We ran r2SCAN on chalcopyrite CuBSe2 in I-42d and found that its shear elastic modulus is 54 GPa and its Young's modulus is 137 GPa. When the potassium bismuth selenide K2Bi8Se13 in C2/m is calculated with r²SCAN+rVV10, the shear elastic modulus is 18 GPa and the Young's modulus is 46 GPa. When the potassium cobalt molybdenum oxide K4CoMo3O12 in P-1 is calculated with r²SCAN+U, the shear elastic modulus is 13 GPa and the Young's modulus is 35 GPa. We ran r2SCAN on intermetallic CuAgZn2 in P4/mmm and found that its shear elastic modulus is 39 GPa and its Young's modulus is 106 GPa.